dissociation of adsorbed BH2I into adsorbed BHI and H on Mo(111) by harmonic transition-state theory on RPBE//rev-vdW-DF2 (remark: the path may rise further; only an estimate, as no saddle converged; a reactant or product has no intact minimum; further bonds break past the saddle) => 200 °C forward rate constant, log10(k/s⁻¹) 12.3, 300 °C forward rate constant, log10(k/s⁻¹) 12.3, 400 °C forward rate constant, log10(k/s⁻¹) 12.4, log10 of the reaction probability per gas-surface collision at 300 °C -2.2